{"formula": "orthorhombic Cl", "sg": "#64", "xc": "DFT (LDA)", "remark": "doubtful: it includes the strain energy of another functional's geometry", "energy relative to the I-43m structure [meV/atom]": -123.1}